| Formula | Symmetry | Case | Theory | Remark | γ$_{surf}$ [J m-2] | expt. |
|---|---|---|---|---|---|---|
| anatase-type ZrO2 | I41/amd | (110) surface, 5.7 Å film | GGA-PBE | doubtful: it includes the strain energy of another functional's geometry | 1.3 | ZrO2 (phase not stated): mean surface energy 0.6 J/m² |
| hexagonal La2O3 | P-3m1 | (0001) surface, 6.0 Å film | DFT-LDA | - | 1.0 | - |
| C2 Cs2 Pt1 | P$\bar{3}$m1 | (11$\bar{2}$0)-oriented surface, film thickness 11.5 Å | PET-OMat-S (machine-learned potential) | - | 0.2 | - |
| B1 Mo1 | I4$_1$/amd | (110)-oriented surface, film thickness 6.5 Å | GGA-PBEsol | doubtful: it includes the strain energy of another functional's geometry | 3.1 | - |
| orthorhombic SnS | Pnma | (010)-oriented surface, film thickness 8.0 Å | PET-OMAD-S (machine-learned potential) | - | 0.4 | - |
| Ba1 O6 Pb1 Sn2 | I$\bar{4}$2m | (100)-oriented surface, film thickness 11.7 Å | GGA-PBEsol | doubtful: it includes the strain energy of another functional's geometry | 1.2 | - |
| Au1 Cu1 Sn8 | C222 | (010)-oriented surface, film thickness 11.6 Å | GGA-PBEsol | - | 0.4 | - |
| ordered Sn$_{0.5}$Si$_{0.5}$O$_2$ | I4$_1$/amd | (110)-oriented surface, film thickness 9.3 Å | GGA-PBE | - | 1.0 | - |
| As2 Cs1 Zr2 | I4/mmm | (100)-oriented surface, film thickness 9.1 Å | GGA-PBEsol | - | 1.0 | - |
| C1 Ge1 Pb2 | R3m | (11$\bar{2}$0)-oriented surface, film thickness 9.9 Å | r2SCAN+SOC | doubtful: it includes the strain energy of another functional's geometry | 0.9 | - |
| TiS2 | Pca21 | (010) surface, 11.8 Å film | GGA-PBE | - | 0.3 | - |
| Ni1 P1 V1 | F$\bar{4}$3m | (110)-oriented surface, film thickness 7.6 Å | GGA-PBE | doubtful: it includes the strain energy of another functional's geometry | 1.4 | - |
| nickeline (NiAs) | - | (10$\bar{1}$0)-oriented surface, film thickness 9.5 Å | GGA-PBE | - | 0.8 | - |
| O4 Si1 Zr1 | F$\bar{4}$3m | (110)-oriented surface, film thickness 8.8 Å | SevenNet-l3i5 (machine-learned potential) | - | 1.3 | - |
| Co1 Mn1 Ni2 | Pmmm | (110)-oriented surface, film thickness 8.3 Å | PW91 | doubtful: it includes the strain energy of another functional's geometry | 2.2 | - |
| Mo3 Ta1 W2 | Cmm2 | (010)-oriented surface, film thickness 6.7 Å | vdW-DF-cx | doubtful: it includes the strain energy of another functional's geometry | 3.6 | - |
| B2 YCu | - | (110)-oriented surface, film thickness 12.1 Å | r²SCAN | doubtful: it includes the strain energy of another functional's geometry | 1.2 | - |
| Be1 S1 Se2 Zn2 | P3m1 | (11$\bar{2}$0)-oriented surface, film thickness 9.5 Å | PBEsol+D3(BJ) | doubtful: it includes the strain energy of another functional's geometry | 0.6 | - |
| ordered Si$_{1.5}$Ge$_{0.5}$C | Imm2 | (100)-oriented surface, film thickness 4.8 Å | MACE-MPA-0 (machine-learned potential) | - | 1.3 | - |
| ordered Hf$_{0.5}$Ti$_{0.5}$O$_2$ | C2 | (100)-oriented surface, film thickness 4.9 Å | MACE-MPA-0+D3(BJ) (machine-learned potential) | - | 1.0 | - |
| Ga1 In1 O3 | R$\bar{3}$ | (0001)-oriented surface, film thickness 4.7 Å | PBE+D4 | doubtful: it includes the strain energy of another functional's geometry | 1.5 | - |
| Ga2Al3Sb5 | Cm | (010) surface, 4.4 Å film | GGA-PBE | - | 0.4 | - |
| HfO2 | P42/nmc | (100) surface, 7.2 Å film | GGA-PBEsol | doubtful: it includes the strain energy of another functional's geometry | 1.2 | - |
| wurtzite AlN | P6$_3$mc | (10$\bar{1}$0)-oriented surface, film thickness 13.5 Å | SCAN | doubtful: it includes the strain energy of another functional's geometry | 2.4 | - |
| Al2 As4 In3 P1 | R3m | (11$\bar{2}$0)-oriented surface, film thickness 4.2 Å | SCAN | doubtful: it includes the strain energy of another functional's geometry | 0.5 | - |
| Pt1 Se1 Te1 | P3m1 | (11$\bar{2}$0)-oriented surface, film thickness 3.9 Å | GGA-PBEsol | - | 0.7 | - |
| Mo1 N2 V1 | P6$_3$/mmc | (10$\bar{1}$0)-oriented surface, film thickness 4.8 Å | DFT-LDA | doubtful: it includes the strain energy of another functional's geometry | 3.0 | - |
| L12 Pd3Fe | Pm-3m | (111) surface, 11.0 Å film | GGA-PBEsol | - | 1.8 | - |
| ordered Hg$_{0.5}$Zn$_{0.5}$S | P3m1 | (11$\bar{2}$0)-oriented surface, film thickness 5.9 Å | GGA-PBEsol | - | 0.3 | - |
| Ge1 Mn1 Pd1 | P$\bar{6}$2m | (10$\bar{1}$0)-oriented surface, film thickness 16.0 Å | GGA-PBE | doubtful: it includes the strain energy of another functional's geometry | 1.2 | - |
| Be3 Mn1 | Pm$\bar{3}$m | (111)-oriented surface, film thickness 9.3 Å | r²SCAN | doubtful: it includes the strain energy of another functional's geometry | 2.8 | - |
| Ni2 Pd1 | Immm | (100)-oriented surface, film thickness 6.6 Å | GGA-PBE | - | 1.9 | - |